Simulation summary

CuNi2TeO6 in P1, triclinic by r2SCAN+U → average frequency weighted by the Cu partial VDOS 187 1/cm, average frequency weighted by the Ni partial VDOS 226 1/cm, average frequency weighted by the Te partial VDOS 251 1/cm, average frequency weighted by the O partial VDOS 457 1/cm
La3Ni2B2N3 in I4/mmm, tetragonal by r²SCAN → average frequency weighted by the La partial VDOS 128 1/cm, average frequency weighted by the Ni partial VDOS 191 1/cm, average frequency weighted by the B partial VDOS 534 1/cm, average frequency weighted by the N partial VDOS 388 1/cm
Al2TiBr8 in Pnnm, orthorhombic by r2SCAN+U+rVV10 → average frequency weighted by the Al partial VDOS 338 1/cm, average frequency weighted by the Ti partial VDOS 181 1/cm, average frequency weighted by the Br partial VDOS 107 1/cm
CuBr2 in C2/m, monoclinic by r2SCAN+rVV10 → first moment of the normalized phonon density of states 124 1/cm, Debye temperature θD from the average phonon frequency 238 K, largest phonon DOS gap 45 1/cm, ZPE 23.1 meV atom⁻¹, constant-volume specific heat (Cv, 298 K) 0.322 J g⁻¹ K⁻¹
Ag2Cu2TiS4 in I-42m, tetragonal by r²SCAN → average frequency weighted by the Ag partial VDOS 71 1/cm, average frequency weighted by the Cu partial VDOS 127 1/cm, average frequency weighted by the Ti partial VDOS 295 1/cm, average frequency weighted by the S partial VDOS 260 1/cm
CuAsSe in Pbcn by r²SCAN → first moment of the normalized phonon density of states 152 1/cm, Debye temperature θD from the average phonon frequency 292 K, largest phonon DOS gap 0 1/cm, ZPE 28.4 meV atom⁻¹, constant-volume specific heat (Cv, 298 K) 0.326 J g⁻¹ K⁻¹
TlZrF5 in P21/c, monoclinic by r²SCAN → average frequency weighted by the Tl partial VDOS 40 1/cm, average frequency weighted by the Zr partial VDOS 247 1/cm, average frequency weighted by the F partial VDOS 289 1/cm
Na3Sr2TaO6 in C2/m by r²SCAN → average frequency weighted by the Na partial VDOS 191 1/cm, average frequency weighted by the Sr partial VDOS 158 1/cm, average frequency weighted by the Ta partial VDOS 171 1/cm, average frequency weighted by the O partial VDOS 397 1/cm